{"compound": "Th2P2Se", "space_group": "P-3m1, No. 164", "method": "LDA+SOC", "C44 [GPa]": 52.13, "VRH Poisson's ratio": 0.364, "longitudinal wave velocity of the polycrystalline aggregate [km/s]": 3.999, "transverse wave speed cT in a polycrystalline solid [km/s]": 1.850, "θD from the mean sound velocity [K]": 213.5}
{"compound": "Co7Al2", "space_group": "P-3m1, No. 164", "method": "EAM (force field)", "C44 [GPa]": 49.40, "VRH Poisson's ratio": 0.357, "longitudinal wave velocity of the polycrystalline aggregate [km/s]": 5.944, "transverse wave speed cT in a polycrystalline solid [km/s]": 2.803, "θD from the mean sound velocity [K]": 411.0}
{"compound": "CdGaAsS", "space_group": "R3m, No. 160", "method": "MACE-MPA-0 (machine-learned potential)", "C44 [GPa]": 20.16, "VRH Poisson's ratio": 0.330, "longitudinal wave velocity of the polycrystalline aggregate [km/s]": 4.163, "transverse wave speed cT in a polycrystalline solid [km/s]": 2.097, "θD from the mean sound velocity [K]": 239.0}
{"compound": "Na2ZrF6 (disodium hexafluorozirconate)", "space_group": "P-31m, No. 162", "method": "vdW-DF3-opt2", "C44 [GPa]": 38.20, "VRH Poisson's ratio": 0.277, "longitudinal wave velocity of the polycrystalline aggregate [km/s]": 4.891, "transverse wave speed cT in a polycrystalline solid [km/s]": 2.715, "θD from the mean sound velocity [K]": 372.7}
{"compound": "Ca4ZnO5", "space_group": "I4", "method": "MACE-MPA-0+D3(BJ) (machine-learned potential)", "C44 [GPa]": 69.53, "VRH Poisson's ratio": 0.244, "longitudinal wave velocity of the polycrystalline aggregate [km/s]": 7.191, "transverse wave speed cT in a polycrystalline solid [km/s]": 4.184, "θD from the mean sound velocity [K]": 588.2}
{"compound": "CaSnN2", "space_group": "I-42d, No. 122", "method": "PET-OMat-S (machine-learned potential)", "remark": "doubtful: it relaxed to a cell whose proportions differ from the given one's by over 8%", "C44 [GPa]": 60.62, "VRH Poisson's ratio": 0.316, "longitudinal wave velocity of the polycrystalline aggregate [km/s]": 5.249, "transverse wave speed cT in a polycrystalline solid [km/s]": 2.720, "θD from the mean sound velocity [K]": 355.4}
{"compound": "HfPdCuGa", "space_group": "F-43m", "method": "vdW-DF2", "C44 [GPa]": 31.04, "VRH Poisson's ratio": 0.457}
{"compound": "TaIr", "space_group": "P4/mmm", "method": "SevenNet-l3i5 (machine-learned potential)", "C44 [GPa]": 84.30, "VRH Poisson's ratio": 0.399, "longitudinal wave velocity of the polycrystalline aggregate [km/s]": 4.389, "transverse wave speed cT in a polycrystalline solid [km/s]": 1.799, "θD from the mean sound velocity [K]": 239.8}